{"formula": "Fm-3m Cu(100) on R-3m SrCeN2(10-14)", "xc": "r2SCAN+rVV10", "remark": "this method failed a lab check: work of separation", "ideal work of separation (W_sep) [J m-2]": 1.49}
{"formula": "Cu (111) (Fm-3m)/Ta (110) (Im-3m)", "xc": "r2SCAN+rVV10", "ideal work of separation (W_sep) [J m-2]": 4.13, "d_min (film–substrate) [Å]": 2.50, "Φ(Cu) − Φ(Ta) [eV]": -0.0640}